Calculated properties

r2SCAN+U+rVV10 gives NaCd2MnBr8 (space group P2/m) an electron DOS effective mass of 11 m_0, a conduction-band effective DOS at 300 K of 9.1e+20 per cm³, an energy separation to the next conduction band of the same spin of 2.52 eV, a hole eff. mass of 4.8 m_0, a hole density-of-states effective mass of 8.8 m_0 and an effective DOS Nv (T = 300 K) of 6.6e+20 per cm³.
r2SCAN shifted to the HSE06 gap predicts that LGSe (space group Pna21) has a threshold energy for direct absorption of 1 per micrometer of 3.28 eV, a calculated absorption onset energy minus bandgap of 0.08 eV, a threshold energy for direct absorption of 10 per micrometer of 3.80 eV, a coefficient of direct absorption for 589 nm light of 0.00 per μm and a limiting efficiency of a 0.5-micrometre-thick solar cell based on the direct absorption spectrum of 2.4 %.